DFT results

Within DFT (r2SCAN), Ta substituting for Hf (site 2 of 2) in Hf2ZrSe3Te3 [P3m1] (1 in 8) is found to have a DOS near E_F (about ±0.4 eV) of 0.231 states/eV per atom.
Within TPSS, IrMo2O8Ti [P2/m, No. 10] is found to have a DOS near E_F (about ±0.4 eV) of 0.344 states/eV per atom, a DOS spin polarization near E_F of 67.55 % and a maximum atom-resolved spin moment of 1.308 μ_B.
Within r2SCAN+rVV10, Co substituting for Ni in ThNi2B2C [I4/mmm] (1 in 10) is found to have a DOS near E_F (about ±0.4 eV) of 0.490 states/eV per atom.
Within rSCAN, a neutral molybdenum antisite on the tungsten site in ordered W0.5Mo0.5Si2 [C2/m, No. 12] (36-atom cell) is found to have a DOS near E_F (about ±0.4 eV) of 0.095 states/eV per atom.
Within DFT-PBEsol, CSi3 [P-4m2, No. 115] is found to have a DOS near E_F (about ±0.4 eV) of 0.151 states/eV per atom.
A neutral Nb vacancy in Nb2AlC MAX phase [P63/mmc] (32-atom cell) was studied in DFT-PBEsol, where its DOS near E_F (about ±0.4 eV) equals 0.397 states/eV per atom.
Within optB88-vdW, Fe substituting for Ir in TaIrSi [Pnma] (1 in 8) is found to have a DOS near E_F (about ±0.4 eV) of 0.367 states/eV per atom.
Within DFT-PBEsol, a chromium atom occupying an iron lattice site in FeMnNi [P3m1, No. 156] (25% Cr) is found to have a DOS near E_F (about ±0.4 eV) of 1.315 states/eV per atom.
Within DFT-PBE, a platinum atom occupying a nickel lattice site in Co2Fe3Ni [P4/mmm, No. 123] (11.1% Pt) is found to have a DOS near E_F (about ±0.4 eV) of 0.915 states/eV per atom, a DOS spin polarization near E_F of -66.77 %, a total spin magnetic moment of the cell of 113.3 μ_B and a maximum atom-resolved spin moment of 2.832 μ_B.
Within DFT-PBEsol, a neutral tantalum-site vacancy (site 2 of 2) in S6SnTa3 [P63/mcm, No. 193] (40-atom cell) is found to have a DOS near E_F (about ±0.4 eV) of 0.349 states/eV per atom.
AgAuMg2 [P4/mmm, No. 123] was studied in WC, where its DOS near E_F (about ±0.4 eV) equals 0.286 states/eV per atom.
Within DFT (r2SCAN), C2SiW [P63mc, No. 186] is found to have a DOS near E_F (about ±0.4 eV) of 0.370 states/eV per atom.